Calculations on Ni2Be4Si (P63mc) with r2SCAN meta-GGA yield an absorption cross section per unit volume of a small sphere in water from 400 to 700 nm of 12 μm²/μm³ and an absorption cross section per unit volume of a small sphere in water from 700 to 1350 nm of 3.1 μm²/μm³.